Within r2SCAN-D4//ωB97X-D3(BJ), the Co(CO)(NO)⁺ + pyridine + 2 e⁻ channel of gas-phase electron-impact ionization of Co(CO)(NO)(py) (py: pyridine) (remark: not checked against measurements) is found to have a reaction threshold energy from thermochemistry at 0 K of 9.33 eV.
the gas-phase dissociative ionization e⁻ + GaMe2(NMe3) → GaMe2⁺ + NMe3 + 2 e⁻ was studied in CCSD(T)//ωB97X-D3(BJ) (remark: not checked against measurements), where its reaction threshold energy from thermochemistry at 0 K equals 6.81 eV.
the gas-phase ion-pair formation e⁻ + TiH(iPr)3 → Ti(iPr)3⁺ (rearranged) + H⁻ + e⁻ was studied in r2SCAN-D4//ωB97X-D3(BJ) (remark: not checked against measurements), where its reaction threshold energy from thermochemistry at 0 K equals 7.24 eV.
the gas-phase dissociative ionization e⁻ + BMe2(NC4H8) → BMe(NC4H8) + CH3⁺ + 2 e⁻ (ligand: pyrrolidino) was studied in B2GP-PLYP-D3(BJ)//ωB97X-D3(BJ) (remark: not checked against measurements), where its reaction threshold energy from thermochemistry at 0 K equals 14.08 eV.
Within CCSD(T)//ωB97X-D3(BJ), the gas-phase dissociative ionization e⁻ + Mg(EtCp)(NH2) → Mg(NH2)⁺ + EtCp + 2 e⁻ (remark: not checked against measurements) is found to have a reaction threshold energy from thermochemistry at 0 K of 10.66 eV.
Within r2SCAN-D4//ωB97X-D3(BJ), the gas-phase dissociative ionization e⁻ + FeCp(SiH3)(CO) → Fe(SiH3)(CO)⁺ (rearranged) + Cp + 2 e⁻ (remark: not checked against measurements; a ground state's spin is unsure) is found to have a reaction threshold energy from thermochemistry at 0 K of 11.15 eV.
Within r2SCAN-D4//ωB97X-D3(BJ), the gas-phase dissociative ionization e⁻ + Fe(dmbd)(CO)3 → Fe(dmbd)(CO)2 + CO⁺ + 2 e⁻ (dmbd: 2,3-dimethylbutadiene) (remark: not checked against measurements; the double hybrid and the other functionals disagree; a ground state's spin is unsure) is found to have a reaction threshold energy from thermochemistry at 0 K of 16.12 eV.
Within PBE0-D3(BJ)//ωB97X-D3(BJ), the gas-phase dissociative ionization e⁻ + MnCp(CO)(OH2) → MnCp(CO) + H2O⁺ + 2 e⁻ (remark: not checked against measurements; a ground state's spin is unsure) is found to have a reaction threshold energy from thermochemistry at 0 K of 12.64 eV.